{"formula": "Mg5ZnIn6", "sg": "#71", "xc": "DFT-r2SCAN", "CIELAB lightness L*": 94, "redness (a*)": 0.00, "b* (CIELAB color)": -1, "C* value in CIELAB color space": 1}
{"formula": "SrNiCuAl5", "sg": "#44", "xc": "DFT-r2SCAN", "nickel 3d occupation number per atom": 9.0, "centroid of the occupied Ni 3d PDOS (EF = 0) [eV]": -2.35, "copper 3d occupation number per atom": 9.7, "centroid of the occupied Cu 3d PDOS (EF = 0) [eV]": -4.11, "aluminum 3p occupation number per atom": 2.4, "centroid of the occupied Al 3p PDOS (EF = 0) [eV]": -3.37}
{"formula": "Sr2MgNiIn6", "sg": "P-3m1", "xc": "DFT-r2SCAN", "strontium electric field gradient (Vzz) [×10²¹ V/m²]": -0.63, "strontium electric field gradient (EFG) asymmetry parameter": 0.00, "unsigned quadrupole coupling constant (QCC) of Sr [MHz]": 4.66, "highest Sr NQR frequency [MHz]": 0.776, "magnesium electric field gradient (Vzz) [×10²¹ V/m²]": -0.50, "magnesium electric field gradient (EFG) asymmetry parameter": 0.00}
{"formula": "Sc2NiS", "sg": "#63", "xc": "DFT-r2SCAN", "mean Sc Bader volume [Å^3]": 11.2, "mean Ni Bader volume [Å^3]": 22.0, "mean S Bader volume [Å^3]": 24.2}
{"formula": "Ga5Al7", "sg": "#12", "xc": "DFT-r2SCAN", "real part of the relative permittivity at 633 nm": -64, "imaginary part of the dielectric constant at a wavelength of 633 nm": 15}
{"formula": "AlSe2", "sg": "#12", "xc": "r2SCAN+rVV10", "remark": "elastically unstable", "theoretical density [g/cm3]": 4.24}
{"formula": "MnRhCu14", "sg": "Amm2", "xc": "DFT-r2SCAN", "nearest-neighbour Cu–Cu distance [Å]": 2.52, "dNN(Mn–Rh) [Å]": 2.54}
{"formula": "Y3ThRu4", "sg": "#166", "xc": "DFT-r2SCAN", "mean Y Bader volume [Å^3]": 14.4, "mean Th Bader volume [Å^3]": 21.1, "mean Ru Bader volume [Å^3]": 24.1}
{"formula": "Ir3PdSi4", "sg": "#6", "xc": "DFT-r2SCAN", "real part of the relative permittivity at 633 nm": 13, "imaginary part of the dielectric constant at a wavelength of 633 nm": 13}
{"formula": "EuHfRh2", "sg": "#123", "xc": "DFT-r2SCAN", "atomic volume [Å^3/atom]": 19.3}
{"formula": "Y6Mg5In", "sg": "#65", "xc": "DFT-r2SCAN", "mean Y Bader volume [Å^3]": 22.5, "mean Mg Bader volume [Å^3]": 29.8, "mean In Bader volume [Å^3]": 44.8}
{"formula": "Dy3Sc2S7", "sg": "C2/m", "xc": "DFT-r2SCAN", "stiffness coefficient c44 [GPa]": 39.7, "stiffness coefficient c55 [GPa]": 39.7, "stiffness coefficient c66 [GPa]": 65.1, "stiffness coefficient c15 [GPa]": -4.2, "stiffness coefficient c25 [GPa]": -1.3, "stiffness coefficient c35 [GPa]": 0.9}